DFT results

Compound & Space group & Functional & Result \\
\hline
cubic ScZrPdCu & F-43m, No. 216 & r2SCAN & occupation n_3d per Cu atom 9.7; copper 3d band centre (filled states only, Fermi level at zero) -3.34 eV \\
hexagonal Y$_{3}$Mg$_{3}$Cu$_{2}$Ag & P-62m, No. 189 & r2SCAN & compression modulus 62 GPa \\
ZnCoAl4O8 & F-43m & r2SCAN+U & electric field gradient V$_{zz}$ at Zn 0.00 ×10²¹ V/m²; electric field gradient V$_{zz}$ at Co 0.009 ×10²¹ V/m²; η$_{Q}$(Co) 0.00; Co quadrupolar coupling constant C$_{Q}$ (absolute value) 0.091 MHz; highest nuclear quadrupole resonance frequency of cobalt 0.020 MHz; electric field gradient V$_{zz}$ at Al -0.93 ×10²¹ V/m² \\
tetragonal Ag$_{2}$CdSnSe$_{4}$ & I-42m, No. 121 & r2SCAN+rVV10 & compression modulus 53 GPa \\
BaPtAs2 & P2/m & r2SCAN+rVV10 & As quadrupolar coupling constant C$_{Q}$ (absolute value) 135 MHz; highest nuclear quadrupole resonance frequency of arsenic 67.7 MHz \\
tetragonal V$_{6}$FeCo & I4/mmm, No. 139 & r2SCAN & occupation n_3d per V atom 4.0; vanadium 3d band centre (filled states only, Fermi level at zero) -1.78 eV; occupation n_3d per Fe atom 6.8; iron 3d band centre (filled states only, Fermi level at zero) -2.53 eV; occupation n_3d per Co atom 7.7; cobalt 3d band centre (filled states only, Fermi level at zero) -2.89 eV \\
monoclinic Tl$_{4}$ThTe$_{4}$ & C2/m, No. 12 & r2SCAN shifted to the HSE06 gap with spin–orbit coupling & refractive index extrapolated to infinite wavelength 3.36; electronic dielectric constant 11.3; refractive index at 589 nm 4.58; long-wavelength birefringence 0.051; birefringence at 589 nm 0.103; direct-transition absorption onset at α = 1 × 10⁴ cm⁻¹ 1.37 eV \\
monoclinic nickel gallium sulfide & C2, No. 5 & r2SCAN & heat of formation -0.69 eV/atom \\
triclinic C$_{24}$H$_{30}$N$_{6}$O$_{6}$S$_{4}$ & P-1, No. 2 & HSE06 & computed minimum direct energy gap 3.59 eV; computed E$_{g}$^SOC 3.56 eV \\
rhombohedral MnSeS & R3m, No. 160 & r2SCAN+rVV10 & electron DOS effective mass 3.1 m_0; N$_{c}$ at 300 K 1.4e+20 cm⁻³; energy separation to the next conduction band of the same spin 0.10 eV; hole effective mass m$_{p}$* 0.54 m_0; m$_{dh}$* 0.75 m_0; VB effective density of states at 300 K 1.6e+19 cm⁻³ \\
Bi6ScNb3O18 & P1 & r2SCAN shifted to the HSE06 gap & refractive index extrapolated to infinite wavelength 2.30; electronic dielectric constant 5.31; refractive index at 589 nm 2.38; long-wavelength birefringence 0.058; birefringence at 589 nm 0.068; Abbe value 24 \\
monoclinic SrCrN$_{3}$ & P2$_{1}$/m, No. 11 & r2SCAN & electronic DOS at the Fermi energy 0.13 per eV per atom \\
Ba5SrCa5 & P-6m2 & r2SCAN & minimum barium–calcium bond distance d$_{min}$ 3.65 Å; NN Ca–Ca separation 3.65 Å; minimum barium–strontium bond distance d$_{min}$ 4.27 Å \\
AgPtCl6 & C2/c & r2SCAN+rVV10 & silver 4d density of states at the Fermi energy per eV per silver atom 0.54; platinum 5d density of states at the Fermi energy per eV per platinum atom 0.064; chlorine 3p density of states at the Fermi energy per eV per chlorine atom 0.18 \\
monoclinic NiPd$_{8}$Ga$_{2}$ & C2/m, No. 12 & r2SCAN & net spin moment 0.11 μB/atom \\
orthorhombic V$_{5}$Ru$_{6}$Ir & Immm, No. 71 & r2SCAN & average volume of vanadium atoms by Bader partitioning 9.1 Å3; average volume of ruthenium atoms by Bader partitioning 16.5 Å3; average volume of iridium atoms by Bader partitioning 17.4 Å3 \\
monoclinic PuH$_{2}$Br$_{6}$ & C2/c, No. 15 & r2SCAN+rVV10 & mean atomic volume 28.8 Å^3/atom \\
orthorhombic ordered Ba$_{0.5}$Sr$_{0.25}$Ca$_{0.25}$ & Pmmm, No. 47 & r2SCAN & heat of formation 0.01 eV/atom \\
rhombohedral ZrHSeCl & R3m, No. 160 & r2SCAN+rVV10 & heat of formation -1.50 eV/atom \\
AcMoO4 & I41/a & r2SCAN+U & electric field gradient V$_{zz}$ at O -3.92 ×10²¹ V/m²; η$_{Q}$(O) 1; O quadrupolar coupling constant C$_{Q}$ (absolute value) 2.43 MHz; highest nuclear quadrupole resonance frequency of oxygen 0.642 MHz \\
Ra2SrPuO6 & P21/c & r2SCAN+U & net spin moment 0.00 μB/atom \\
hexagonal potassium arsenide & P6$_{3}$/mmc, No. 194 & HSE06 & computed minimum direct energy gap 0.79 eV; computed E$_{g}$^SOC 0.73 eV \\
orthorhombic FeCo$_{14}$Ga & Cmmm, No. 65 & r2SCAN & plasma energy 6.11 eV; root-mean-square Fermi velocity 4.59 ×10⁵ m/s; product of resistivity and mean free path 7.88 ×10⁻¹⁶ Ω m²; minimum plasma frequency 5.90 eV; maximum Drude plasma frequency 6.26 eV; ρλ product along the best axis 6.19 ×10⁻¹⁶ Ω m² \\
orthorhombic Ta$_{2}$NiB$_{2}$ & Immm, No. 71 & r2SCAN & ρλ along the worst axis 16.7 ×10⁻¹⁶ Ω m² \\
Ag2AuAlF6 & C2/m & r2SCAN & mean atomic volume 13.5 Å^3/atom \\
LaAu2GaAl & P4/nmm & r2SCAN & average net Bader charge per La atom 1.63 e; average net Bader charge per Au atom -1.76 e; average net Bader charge per Ga atom 0.26 e; average net Bader charge per Al atom 1.63 e \\
Pb2MgO2Cl2 & C2/m & r2SCAN with spin–orbit coupling & valence-band spin-splitting energy 0.00 meV; α (VB spin splitting) 0.00 eV Å; spin-orbit-induced spin splitting in the conduction band 0.00 meV; CB spin-splitting coefficient α 0.00 eV Å \\
tetragonal ScHfRuZn & P4mm, No. 99 & r2SCAN & 400–700 nm absorption cross section per volume of a sphere in water in the small-particle limit 14 μm²/μm³; 700–1350 nm absorption cross section per volume of a sphere in water in the small-particle limit 4.7 μm²/μm³ \\
hexagonal sodium antimonide & - & r2SCAN+rVV10 & B/G 1.51; longitudinal speed of sound 3.86 km s⁻¹; transverse sound velocity 2.29 km s⁻¹; Debye sound velocity v$_{D}$ 2.54 km s⁻¹; Debye characteristic temperature 246 K; κ$_{L}$,min 0.50 W/(m·K) \\
monoclinic Rb$_{2}$NaCu$_{2}$Cl$_{6}$ & C2/m, No. 12 & r2SCAN+U+rVV10 & mean atomic volume 26.9 Å^3/atom \\
monoclinic magnesium amidoborane monoammoniate & P2$_{1}$/c, No. 14 & r2SCAN+rVV10 & energy above hull (E$_{hull}$) 13 meV atom⁻¹; cohesive energy per atom 3.54 eV/atom; volumetric mass density 1.13 g/cm^3 \\
tetragonal Y$_{2}$FeGaC & P4/mmm, No. 123 & r2SCAN & average net Bader charge per Y atom 1.67 e; average net Bader charge per Fe atom 0.06 e; average net Bader charge per Ga atom -1.52 e; average net Bader charge per C atom -1.88 e \\